DFT results

According to r2SCAN, CoS5Y6 [C2/m] has a nearest neighbours (Y–Co) of 2.64 Å and a nearest neighbours (Y–S) of 2.79 Å.
According to r²SCAN+rVV10, CsK2OCl [P4/mmm] has a nearest neighbours (K–O) of 2.57 Å, a nearest neighbours (Cs–O) of 2.85 Å and a nearest neighbours (Cs–Cl) of 3.63 Å.
At the r2SCAN level, Au4Ca5Ga [P4/mmm] shows a nearest neighbours (Ca–Au) of 3.11 Å and a nearest neighbours (Ca–Ga) of 3.17 Å.
According to r2SCAN, Ge2HLa2Sc2 [I4/mmm] has a nearest neighbours (Sc–H) of 2.18 Å, a nearest neighbours (La–H) of 2.90 Å and a nearest neighbours (Sc–Ge) of 2.92 Å.
At the r2SCAN level, Gd2O5Pd2 [P42/m] shows a nearest neighbours (Pd–O) of 2.01 Å and a nearest neighbours (Gd–O) of 2.27 Å.
At the r2SCAN level, EuGe3Mg3 [Cmcm] shows a nearest neighbours (Ge–Ge) of 2.46 Å, a nearest neighbours (Mg–Ge) of 2.71 Å and a nearest neighbours (Eu–Ge) of 3.17 Å.
At the r2SCAN level, In5Sb [P-62m] shows a nearest neighbours (In–In) of 3.32 Å and a nearest neighbours (In–Sb) of 3.33 Å.
According to r²SCAN+rVV10, MnCr4Te8 [R-3m] has a nearest neighbours (Cr–Te) of 2.72 Å and a nearest neighbours (Mn–Te) of 2.80 Å.
According to r2SCAN, Ga2Pd3 [R-3m] has a nearest neighbours (Pd–Ga) of 2.53 Å.
According to r²SCAN+U, CrFe2Mn3O24P6 [P1] has a nearest neighbours (P–O) of 1.48 Å, a nearest neighbours (Mn–O) of 1.84 Å, a nearest neighbours (Cr–O) of 1.91 Å and a nearest neighbours (Fe–O) of 1.94 Å.
According to r2SCAN, SnTa2Zr [Cmcm] has a nearest neighbours (Ta–Ta) of 2.85 Å, a nearest neighbours (Ta–Sn) of 2.87 Å and a nearest neighbours (Zr–Sn) of 2.92 Å.
According to r2SCAN, CeLaMn2O2Sb2 [P4mm] has a nearest neighbours (Ce–O) of 2.39 Å, a nearest neighbours (La–O) of 2.41 Å and a nearest neighbours (Mn–Sb) of 2.72 Å.
At the r2SCAN level, As3Ba2Pd6 [P-62m] shows a nearest neighbours (Pd–As) of 2.50 Å and a nearest neighbours (Ba–Pd) of 3.17 Å.
According to r²SCAN+rVV10, Rb3Sc2Se6U [C2/m] has a nearest neighbours (Sc–Se) of 2.76 Å, a nearest neighbours (U–Se) of 2.92 Å and a nearest neighbours (Rb–Se) of 3.31 Å.
According to r2SCAN, CaAlTeO6 [P-31c] has a nearest neighbours (Al–O) of 1.91 Å, a nearest neighbours (Te–O) of 1.92 Å and a nearest neighbours (Ca–O) of 2.36 Å.
According to r2SCAN, KLiO3Ti [Cmcm] has a nearest neighbours (Ti–O) of 1.75 Å, a nearest neighbours (Li–O) of 2.02 Å and a nearest neighbours (K–O) of 2.73 Å.